Simulation summary

| Formula | Space group | Case | Method | Remark | Energy of substitution [eV] |
|---|---|---|---|---|---|
| beta-AuTi₃ | Pm-3n, #223 | substitutional copper impurity at the titanium site, 1 in 24 | DFT-PBEsol | - | 1.00 |
| GaGe₅Mn₆Zr | P-6m2, #187 | substitutional aluminum impurity at the germanium site (site 4 of 4), 1 in 15 | BEEF-vdW | doubtful: it includes the strain energy of another functional's geometry | 0.05 |
| HfO₂ | Pca2₁, #29 | substitutional scandium impurity at the hafnium site, 1 in 8 | DFT-r2SCAN | doubtful | 2.84 |
| Ag₂CdS₄Si | Pmn2₁, #31 | substitutional niobium impurity at the cadmium site, 1 in 4 | DFT (LDA) | doubtful: it includes the strain energy of another functional's geometry | 1.67 |
| N₈Nb₃Ti₄V | Cm, #8 | substitutional molybdenum impurity at the titanium site (site 3 of 4), 1 in 12 | DFT-HSE06 | doubtful: the cell isn't fully relaxed | 3.28 |
| MoNb₃ | Fm-3m, #225 | substitutional manganese impurity at the molybdenum site, 1 in 8 | AM05 | doubtful: it includes the strain energy of another functional's geometry | 0.29 |
| Rh5PtAl6 | C2/m | Ge substituting for Al (next to 6 Al, 2 Pt and 6 Rh), 1 in 18 | optB88-vdW | doubtful: it includes the strain energy of another functional's geometry | 2.16 |
| Y3Sb2Se | P-3m1 | I substituting for Se, 1 in 4 | DFT-r2SCAN | - | 2.29 |